Simulation summary

| crystal | space group | case | functional | remark | energy of substitution [eV] |
|---|---|---|---|---|---|
| Li3AlGa2O6 | C2/m | Pb substituting for Li (site 2 of 2), 1 in 12 | HSE06 | doubtful: it includes the strain energy of another functional's geometry | 8.83 |
| vysotskite (palladium sulfide) | - | Br_S defect, 1/16 substitution | r²SCAN+D3(BJ)-ATM | - | 0.83 |
| trigonal magnesium orthosilicate | P-3m1 | Se_Si defect, 1/6 substitution | mBEEF | doubtful: it includes the strain energy of another functional's geometry | 8.39 |
| tetragonal La5Ag2Sb | I4/mcm | Cu_Ag defect, 1/8 substitution | HSE06 | - | 0.14 |
| tetragonal Cs2RbTiF6 | I4/m | Cl_F defect (6-fold site), 1/18 substitution | r²SCAN | doubtful: the run may have ended in a false, metastable or unconverged electronic or spin state | 2.14 |
| tetragonal HfAlC2 | P4/mmm | Zn_Al defect, 1/8 substitution | r²SCAN | - | 2.09 |
| tetragonal Ba2CuTeO6 | I4/mmm | Se_Te defect, 1/4 substitution | r²SCAN+D3(BJ) | - | 2.66 |
| monoclinic ordered Mg0.375Cd0.625Te | Pm | Bi_Te defect (site 4 of 8), 1/16 substitution | HSE06 | doubtful: it includes the strain energy of another functional's geometry | 2.58 |